Calculated properties

With PBE0, we obtain for triclinic Hf$_{7}$RuP$_{16}$O$_{56}$ (space group P1, triclinic) (remark: the magnetic order is undecided) a magnetic moment of 0.0 Bohr magnetons per atom.
Calculations on Li2Gd2Sb2Se9 (space group Pbam) with r²SCAN+rVV10 (remark: the magnetic order is undecided) yield a magnetic moment of 0.0 Bohr magnetons per atom.